According to r2SCAN meta-GGA, ordered Sc0.5In0.5N in #129 has an atomic volume of 12.1 A^3/atom.